With SG4, we obtain for Bi5S7 (C2/m) a density of states within about 0.4 eV of the Fermi level of 0.299 states/eV per atom. With DFT-r2SCAN, we obtain for a (001)-oriented film of Fe3Co4 (about 10 Å thick ({100} on the underlying cubic axes), with Mn for the outermost Co) a density of states within about 0.2 eV of the Fermi level of 0.322 states/eV per atom, a spin polarisation near the Fermi level of -12.89 % and a largest spin moment on one atom of 3.929 μB. With rVV10, we obtain for a sheet of Zr3VTe8 (R-3m) (2 layers) a density of states within about 0.2 eV of the Fermi level of 0.520 states/eV per atom, a spin polarisation near the Fermi level of 61.89 % and a largest spin moment on one atom of 1.665 μB. With DFT-HSE06, we obtain for K3ScH4F2 (P-1) a volume of 18.2 Å³ per atom. Calculations on the (110) facet of Y3Pt2Si3 (Cmcm) (7.8 Å film) with DFT-HSE06 yield a density of states within about 0.2 eV of the Fermi level of 0.457 states/eV per atom. With HISS, we obtain for the (110) facet of SrCa2Au3 (P4/mmm) (7.7 Å film) (remark: doubtful: it includes the strain energy of another functional's geometry) a surface energy of 0.60 J/m². Calculations on a neutral gallium monovacancy (VGa) (site 3 of 5) in Ga7AlSb8 (Pmm2) (32-atom cell, from the pure elements) with MS0 (remark: doubtful: it includes the strain energy of another functional's geometry) yield a formation energy of 2.37 eV. Calculations on V substituting for Mn in Y2ZnMnO6 (C2/m) (1 in 4) with DFT-r2SCAN yield a net spin moment of the cell of 10 μB and a largest spin moment on one atom of 2.636 μB. Calculations on the (10-11) facet of Pd2CuIn4 (R-3m) (3.6 Å film) with SevenNet-l3i5 (machine-learned potential) yield a surface energy of 0.61 J/m². Calculations on the (010) surface of CuCd2GaS4 (Cm) (7.8 Å film) with DFT-r2SCAN yield a surface energy of 0.35 J/m². Calculations on a neutral oxygen monovacancy (v_O) (site 3 of 3) in vanadium(V) oxide (Fdd2) (28-atom cell, O-rich) with MS2 (remark: doubtful: it includes the strain energy of another functional's geometry) yield a formation energy of 1.77 eV. Calculations on the (111) surface of Ti6In2O (Fm-3m) (4.8 Å film) with r2SCAN+rVV10 yield a surface energy of 2.17 J/m².